DFT results

Q: What does DFT (r2SCAN) give for orthorhombic ordered Ta0.5Nb0.5MoCN (Pmm2, #25)?
A: The crystallographic density Dx is 10.14 g/cm3, the energy relative to competing phases is 33 meV/atom, the crystal binding energy relative to isolated atoms is 7.03 eV atom⁻¹ and the DOS at the Fermi level is 0.10 per eV per atom.

Q: What does hybrid DFT (HSE06) give for rhombohedral LaZnAlP2O (R3m, #160)?
A: The theoretical minimum direct band gap is 2.68 eV, the crystallographic density Dx is 4.42 g/cm3 and the energy relative to competing phases is 44 meV/atom.

Task: estimate the DFT (r2SCAN) result for trigonal Mg11N (P-3m1, #164).
Answer: formation energy per atom -0.2 eV atom⁻¹

Task: estimate the phonons at Γ and the response to a field (r2SCAN+rVV10) result for tetragonal RbTlIn2Se4 (I422, #97) (temperature: 600, bands: hse06, carriers: electrons, doping: 19).
Answer: relative permittivity εr (static, AMSET input) 21.0 and effective polar phonon energy 10 meV